Simulation summary

According to a mean-field microkinetic model on RPBE//rev-vdW-DF2 (worse than guessing on published processes), thermal ALD of Ir on Ir(111) from Ir(CH2CHCH2)(CO)3, then O2, then NH3 (doses: 10 Pa for 2 s then 100 Pa for 10 s then 100 Pa for 10 s, with 5 s purges) (remark: this model missed its lab check; the model has no sink for the precursor's carbon, so any that stays limits growth; etching; that may be false, as this functional puts deposition too far uphill; etching may be this functional's error) has a net number of Ir atoms deposited per unit area per cycle at 300 °C of -4800 atoms/nm² and a net number of Ir atoms deposited per unit area per cycle at 400 °C of -43000 atoms/nm².